Relaxed structures from a DFT study of CH adsorbed on Sc/Si-terminated ScSi(010) (axes c < a < b)

They can include metastable forms and reference structures, such as a clean host or a free molecule. Learned potentials proposed many of the starting structures, and made any amorphous part.

A slab (CHSc32Si32), relaxed in rev-vdW-DF2 with the first 32 atoms held:
66
Lattice="10.8048 0 0 -0.896 10.7675 0 0 0 22.5" pbc="T T F"
Sc 0.619 0.673 6
Sc 6.022 0.673 6
Sc 3.096 3.365 6
Sc 8.499 3.365 6
Sc 0.171 6.057 6
Sc 5.574 6.057 6
Sc 2.648 8.749 6
Sc 8.051 8.749 6
Si 3.321 0.673 6.562
Si 8.723 0.673 6.562
Si 0.395 3.365 6.562
Si 5.798 3.365 6.562
Si 2.873 6.057 6.562
Si 8.275 6.057 6.562
Si -0.053 8.749 6.562
Si 5.35 8.749 6.562
Si 4.559 2.019 8.182
Si 9.961 2.019 8.182
Si 1.634 4.711 8.182
Si 7.036 4.711 8.182
Si 4.111 7.403 8.182
Si 9.514 7.403 8.182
Si 1.186 10.095 8.182
Si 6.588 10.095 8.182
Sc 1.858 2.019 8.744
Sc 7.26 2.019 8.744
Sc 4.335 4.711 8.744
Sc 9.738 4.711 8.744
Sc 1.41 7.403 8.744
Sc 6.812 7.403 8.744
Sc 3.887 10.095 8.744
Sc 9.289 10.095 8.744
Sc 4.567 2.012 10.945
Sc 9.959 2.051 10.942
Sc 7.035 4.677 10.936
Sc 4.079 7.403 10.942
Sc 9.53 7.388 10.926
Sc 1.22 10.099 10.936
Sc 6.586 10.096 10.918
Sc 1.621 4.723 10.95
Si 1.857 2.027 11.492
Si 7.272 2.01 11.521
Si 4.327 4.71 11.492
Si 9.726 4.716 11.525
Si 1.404 7.414 11.525
Si 6.768 7.367 11.454
Si 3.897 10.083 11.521
Si 9.322 10.141 11.454
Si 8.093 8.71 12.87
Si 0.622 0.688 13.147
Si 6.018 0.676 13.146
Si 5.559 6.053 13.147
Si 8.498 3.345 13.194
Si 3.09 3.37 13.166
Si 0.16 6.068 13.203
Si 2.668 8.751 13.194
Sc 3.319 0.679 13.58
Sc 0.39 3.366 13.593
Sc 5.792 3.366 13.58
Sc 2.871 6.062 13.593
Sc 8.246 6.087 13.584
Sc -0.085 8.775 13.584
Sc 8.701 0.494 13.673
Sc 5.527 8.785 13.673
C 7.622 9.144 14.602
H 8.091 8.71 15.509

A slab (CHSc32Si32), relaxed in rev-vdW-DF2 with the first 32 atoms held:
66
Lattice="10.8048 0 0 -0.896 10.7675 0 0 0 22.5" pbc="T T F"
Sc 0.619 0.673 6
Sc 6.022 0.673 6
Sc 3.096 3.365 6
Sc 8.499 3.365 6
Sc 0.171 6.057 6
Sc 5.574 6.057 6
Sc 2.648 8.749 6
Sc 8.051 8.749 6
Si 3.321 0.673 6.562
Si 8.723 0.673 6.562
Si 0.395 3.365 6.562
Si 5.798 3.365 6.562
Si 2.873 6.057 6.562
Si 8.275 6.057 6.562
Si -0.053 8.749 6.562
Si 5.35 8.749 6.562
Si 4.559 2.019 8.182
Si 9.961 2.019 8.182
Si 1.634 4.711 8.182
Si 7.036 4.711 8.182
Si 4.111 7.403 8.182
Si 9.514 7.403 8.182
Si 1.186 10.095 8.182
Si 6.588 10.095 8.182
Sc 1.858 2.019 8.744
Sc 7.26 2.019 8.744
Sc 4.335 4.711 8.744
Sc 9.738 4.711 8.744
Sc 1.41 7.403 8.744
Sc 6.812 7.403 8.744
Sc 3.887 10.095 8.744
Sc 9.289 10.095 8.744
Sc 9.972 2.012 10.924
Sc 9.503 7.41 10.924
Sc 1.178 10.104 10.924
Sc 6.597 10.085 10.924
Sc 4.546 2.039 10.976
Sc 1.655 4.699 10.976
Sc 7.016 4.723 10.977
Sc 4.125 7.383 10.977
Si 1.857 2.017 11.488
Si 7.271 2.01 11.5
Si 4.336 4.712 11.462
Si 9.738 4.711 11.482
Si 1.4 7.413 11.501
Si 6.814 7.405 11.487
Si 3.887 10.095 11.482
Si 9.29 10.095 11.482
Si 6.033 0.62 13.143
Si 0.621 0.675 13.132
Si 8.554 3.359 13.145
Si 0.117 6.064 13.144
Si 8.05 8.748 13.133
Si 2.638 8.803 13.145
Si 3.179 3.454 13.379
Si 5.492 5.969 13.376
Sc 3.318 0.729 13.572
Sc 8.737 0.661 13.57
Sc 5.882 3.288 13.617
Sc 0.451 3.367 13.572
Sc 2.789 6.135 13.617
Sc 8.221 6.056 13.572
Sc 5.354 8.695 13.572
Sc -0.066 8.762 13.57
C 4.337 4.712 14.391
H 4.337 4.713 15.502

A slab (CHSc32Si32), relaxed in rev-vdW-DF2 with the first 32 atoms held:
66
Lattice="10.8048 0 0 -0.896 10.7675 0 0 0 22.5" pbc="T T F"
Sc 0.619 0.673 6
Sc 6.022 0.673 6
Sc 3.096 3.365 6
Sc 8.499 3.365 6
Sc 0.171 6.057 6
Sc 5.574 6.057 6
Sc 2.648 8.749 6
Sc 8.051 8.749 6
Si 3.321 0.673 6.562
Si 8.723 0.673 6.562
Si 0.395 3.365 6.562
Si 5.798 3.365 6.562
Si 2.873 6.057 6.562
Si 8.275 6.057 6.562
Si -0.053 8.749 6.562
Si 5.35 8.749 6.562
Si 4.559 2.019 8.182
Si 9.961 2.019 8.182
Si 1.634 4.711 8.182
Si 7.036 4.711 8.182
Si 4.111 7.403 8.182
Si 9.514 7.403 8.182
Si 1.186 10.095 8.182
Si 6.588 10.095 8.182
Sc 1.858 2.019 8.744
Sc 7.26 2.019 8.744
Sc 4.335 4.711 8.744
Sc 9.738 4.711 8.744
Sc 1.41 7.403 8.744
Sc 6.812 7.403 8.744
Sc 3.887 10.095 8.744
Sc 9.289 10.095 8.744
Sc 4.543 2.034 10.926
Sc 9.993 2.019 10.942
Sc 7.038 4.744 10.936
Sc 4.114 7.371 10.942
Sc 9.506 7.41 10.944
Sc 1.153 10.09 10.936
Sc 6.59 10.093 10.919
Sc 1.647 4.698 10.95
Si 1.864 2.007 11.524
Si 7.303 2.054 11.455
Si 4.347 4.706 11.524
Si 9.746 4.711 11.491
Si 1.411 7.394 11.491
Si 6.8 7.412 11.52
Si 3.856 10.049 11.455
Si 9.279 10.106 11.52
Si 5.978 0.713 12.873
Si 8.514 3.369 13.147
Si 2.646 8.733 13.147
Si 8.055 8.745 13.143
Si 0.599 0.671 13.194
Si 3.108 3.354 13.202
Si 0.178 6.051 13.166
Si 5.574 6.077 13.194
Sc 3.351 0.647 13.584
Sc 5.826 3.337 13.584
Sc 0.398 3.359 13.592
Sc 2.878 6.055 13.592
Sc 8.281 6.056 13.579
Sc -0.051 8.742 13.579
Sc 8.547 0.635 13.674
Sc 5.373 8.927 13.674
C 6.456 0.273 14.601
H 5.99 0.702 15.512
